## BaRu2O6 (space group Pbam)
r²SCAN results
electron effective mass along the c axis: 2.1 m_e
me*[010]: 2.6 m_e
electron effective mass along the a axis: 10 m_e

## NaCrSe2 (space group R-3m)
r²SCAN results
in-plane electron effective mass m*ab: 0.46 m_e
electron effective mass along the c axis: 0.72 m_e

## BaMgTe2O7 (space group Ama2)
r²SCAN results
electron effective mass along the a axis: 0.51 m_e
electron effective mass along the c axis: 1.4 m_e
me*[010]: 8.8 m_e

## C11H9N3O2S (space group P21)
r²SCAN+rVV10 results
electron effective mass along the a axis: 2.2 m_e
me*[010]: 4.9 m_e

## Na2Ca2ReO6 (space group C2/m)
r²SCAN results
electron effective mass along the a axis: 2.8 m_e
me*[010]: 5.0 m_e
effective electron mass along c*: 41 m_e

## Bi3CrO7 (space group C2221)
r²SCAN+U results
electron effective mass along the c axis: 1.2 m_e
me*[010]: 1.6 m_e
electron effective mass along the a axis: 2.1 m_e

## CaCrO(PO4) (space group C2/c)
r²SCAN+U results
me*[010]: 17 m_e
conduction-band effective mass at 5° from the a axis: 20 m_e

## Ba2ZnSbAs (space group P21/m)
r²SCAN+rVV10 results
me*[010]: 0.26 m_e
electron mass in a direction 15° away from the perpendicular to the b–c plane: 0.59 m_e
me* (15° from [001]): 0.75 m_e

## KAg2YCl6 (space group R3)
r²SCAN+rVV10 results
in-plane electron effective mass m*ab: 0.46 m_e
electron effective mass along the c axis: 0.45 m_e

## Ra2ThO4 (space group Pbam)
r²SCAN results
electron effective mass along the c axis: 0.36 m_e
me*[010]: 0.57 m_e
electron effective mass along the a axis: 0.69 m_e

## C5H8N12O5 (space group P-1)
r²SCAN+rVV10 results
conduction-band effective mass at 13° from the a axis: 9.3 m_e
conduction-band effective mass 14° off the ac-plane normal: 21 m_e

## Cs3BaGe2Br9 (space group P-3m1)
r²SCAN+rVV10 results
in-plane electron effective mass m*ab: 0.55 m_e
electron effective mass along the c axis: 0.80 m_e

## Li3Mn2Cr2O8 (space group P-1)
r²SCAN+U results
effective mass mn* for electrons 20° away from [110]: 1.4 m_e
effective mass mn* for electrons 20° away from [1−10]: 2.7 m_e
me* (8° from c*): 4.1 m_e

## Sr2CaAs2 (space group P-3m1)
r²SCAN+rVV10 results
in-plane electron effective mass m*ab: 0.47 m_e
electron effective mass along the c axis: 0.40 m_e

## Rb2Li3Cl5 (space group Immm)
r²SCAN results
electron effective mass along the a axis: 0.49 m_e
me*[010]: 0.60 m_e
electron effective mass along the c axis: 0.91 m_e

## Na2Mn2TiSe6 (space group C2/m)
r²SCAN results
me*[010]: 1.2 m_e
electron mass in a direction 16° away from the perpendicular to the b–c plane: 1.9 m_e
me* (16° from [001]): 5.0 m_e

## RbFeNbS3 (space group P21/m)
r²SCAN results
me*[010]: 0.39 m_e
electron effective mass along the c axis: 1.9 m_e

## PaPuO4 (space group R-3m)
r²SCAN results
in-plane electron effective mass m*ab: 3.1 m_e
electron effective mass along the c axis: 5.3 m_e

## mückeite (BiCuNiS3)
r²SCAN results
electron effective mass along the c axis: 0.62 m_e
electron effective mass along the a axis: 0.67 m_e
me*[010]: 0.80 m_e

## BaSb2F12 (space group P-1)
r²SCAN+rVV10 results
effective mass mn* for electrons 6° away from [111]: 0.78 m_e
effective mass mn* for electrons 11° away from [1−10]: 0.81 m_e
effective mass mn* for electrons 14° away from [11−1]: 0.84 m_e

## Hg2TcBr8 (space group C2/m)
r²SCAN+rVV10 results
conduction-band effective mass at 12° from the a axis: 14 m_e
me*[010]: 16 m_e
me* (12° from c*): 21 m_e

## RbYHgTe3 (space group Cmcm)
r²SCAN+rVV10 results
electron effective mass along the a axis: 0.20 m_e
electron effective mass along the c axis: 0.36 m_e
me*[010]: 0.51 m_e

## Ni(H2PO4)2·2H2O (space group P21/c)
r²SCAN+U+rVV10 results
me*[010]: 45 m_e

## CsLa(SeO3)2 (space group C2/c)
r²SCAN results
electron mass in a direction 16° away from the perpendicular to the b–c plane: 1.2 m_e
me* (16° from [001]): 4.4 m_e
me*[010]: 9.6 m_e